First-principles data

amorphous InGaZnO4 of low density (5.53 g/cm³), Zn atom (bonded to 5 O; 3.16 Å from the defect) at an O vacancy (charge 0; the missing O was bonded to 2 In and 1 Ga; nearest metals In at 1.5 Å, Ga at 1.7 Å, In at 2.5 Å, Zn at 3.2 Å and In at 3.5 Å) by r2SCAN meta-GGA (remark: such values missed their lab check; a learned potential made the glass; the sign means little, as η is near 1) → ⁶⁷Zn quadrupole coupling C_Q (eQV_zz/h) 18.4 MHz, electric-field-gradient (EFG) asymmetry η 0.92